First-principles data

Compound & Symmetry & Case & Functional & Computed direct band gap [eV] \\
\hline
KCsCl$_2$ & R-3m, No. 166 & - & PBE0@PBE & 7.112 \\
GeSiO4 & Cmmm & +1.2% uniaxial strain along [100] & DFT-LDA & 2.574 \\
Ti$_2$PbBaO$_6$ & Imm2, No. 44 & - & PBE0 & 4.789 \\
hexagonal GeSb$_4$Te$_7$ & - & +2.4% biaxial strain in the (0001) plane & HSE03 & 0.285 \\